DFT results

N on O's site next to Si on La's site in hexagonal La2O3 [P-3m1] (charge -2, at a 6-fold site of O, C1 but nearly Cs symmetry, local vibrational mode: the highest of 3, mainly a stretch of Si-N) was studied in r2SCAN, where its KE(defect N)/KE(mode) equals 0.72, its KE(defect Si)/KE(mode) equals 0.15, its mode kinetic energy fraction on O at 1.76 Å from the defect Si atom (higher value of 2 such neighbors) equals 0.04, its fraction of the mode's kinetic energy on an O atom 1.76 Å from the defect's Si (smaller fraction of 2 such atoms) equals 0.03 and its vibration angle of the defect's N atom with respect to the c-axis equals 58 °. A complex of a Mn-on-Ga substitution and a P-on-N substitution in alpha-GaN (charge 0, C3v symmetry, local vibrational mode: the highest of 2, mainly a stretch of Mn-P, in a phonon gap) was studied in r2SCAN, where its KE(defect P)/KE(mode) equals 0.71, its fractional contribution to the mode kinetic energy from a Mn neighbour 2.21 Å away from the P of the defect equals 0.15, its squared amplitude of the normalized mass-weighted eigenvector on a Ga atom 2.23 Å from the defect P, largest of 3 such values equals 0.03, its squared amplitude of the normalized mass-weighted eigenvector on a Ga atom 2.23 Å from the defect P, 2nd largest of 3 such values equals 0.03, its fraction of the mode's kinetic energy on a Ga atom 2.23 Å from the defect's P atom (3rd largest fraction among 3 such atoms) equals 0.02 and its vibration angle of the defect's P atom with respect to the c-axis equals 2 °. Within r2SCAN, interstitial N in zinc-blende GaAs [F-43m] (charge -1, Cs symmetry, local vibrational mode: the 2nd highest of 3) is found to have a KE(defect N)/KE(mode) of 0.88, a normalized kinetic energy distribution (KED) weight in the mode for a neighboring As atom 1.84 Å away from the defect's N of 0.07, a fractional contribution to the mode kinetic energy from a Ga neighbour 1.90 Å away from the N of the defect of 0.04 and a tilt of the defect N atom's oscillation direction away from ⟨111⟩ of 27 °. A complex of a Be-on-Ga substitution and a Te-on-As substitution in CuAu-type InGaAs₂ (In and Ga in alternate (001) planes (the real alloy is mostly random), charge 0, Cs symmetry, local vibrational mode: the highest of 3, mainly a stretch of As-Be) was studied in r2SCAN, where its KE(defect Be)/KE(mode) equals 0.93, its normalized kinetic energy distribution (KED) weight in the mode for a neighboring As atom 2.28 Å away from the defect's Be equals 0.04 and its vibration angle of the defect's Be atom with respect to the c-axis equals 39 °.